{"formula": "bare TiN(100) slab", "case": "reaction [C4H7O]* + HfCl4 → Cl* + [C4H7O]HfCl3* at a full inhibitor layer of butanal (bound by butanal → C4H7O* + ½ H2; 5.6 per nm²), less one molecule per cell,, 1.78 nm² slab cell, gas phase at 10 Pa", "xc": "transition-state theory on optB88-vdW//r²SCAN+rVV10", "remark": "not checked against measurements; from a constrained structure, not a true saddle; in the adsorbed product the ligand only bridges to the surface; the rate leaves out the wait in a deeper state, so may be far too fast; the top may be a constrained point on the way into the layer; the top of the way in, as none of the reaction's own was located; with estimated vibrations", "log10 of the rate constant of the reverse reaction in s⁻¹ at 250 °C": -2.7}
{"formula": "non-crystalline HfO₂ with 6.7 surface OH groups per square nanometer", "case": "reaction HfCl4 → HfCl3* + Cl* at a full inhibitor layer of benzotriazole (bound by benzotriazole + OH* → C6H4N3* + H2O; 4.2 per nm²), less one molecule per cell,, lateral cell area: 1.19 nm²", "xc": "rev-vdW-DF2//r²SCAN+rVV10", "remark": "not checked against measurements; one patch of a glass that a learned potential made; other bonds change too", "ΔE, separated reactants → adsorbed products [eV]": -0.94}
{"formula": "clean W(110)", "case": "reaction HfCp(NMe2)3 → C11H22HfN3* + H* (by C-H scission; HfCp(NMe2)3 = (cyclopentadienyl)tris(dimethylamido)hafnium) at a full inhibitor layer of benzenethiol (bound by PhSH → C6H5S* + ½ H2; 2.0 per nm²), less one molecule per cell,, lateral cell area: 1.48 nm²", "xc": "r²SCAN+rVV10", "d(C–H) of the reacting pair at the TS [Å]": 1.54, "d(H–W) of the reacting pair at the TS [Å]": 1.84, "d(C–W) of the reacting pair at the TS [Å]": 2.37}
{"formula": "clean Ru(0001)", "case": "bis(ethylcyclopentadienyl)ruthenium adsorbed on a full inhibitor layer of acetone (bound by acetone → C3H5O* + ½ H2; 4.4 per nm²), less one molecule per cell,, lateral cell area: 1.57 nm²", "xc": "r²SCAN+rVV10", "minimum molecule–inhibitor H–H distance [Å]": 2.07, "z(Ru, precursor) − z(top heavy atom, undisturbed layer) [Å]": 1.8, "net QTAIM (Bader) charge of the adsorbed species [e]": -0.02}